{"formula": "TeS", "sg": "C2", "xc": "r2SCAN+D3(BJ)", "remark": "doubtful: the cell and its end members may not have kept one structure", "energy of mixing from S and Te in the P3221 structure [meV/atom]": 21.75}